Computed values

| Compound | Space group | Method | Volume [Å³ per atom] |
|---|---|---|---|
| MgRh2ZnGa2 | P-3m1 | DFT (LDA) | 13.9 |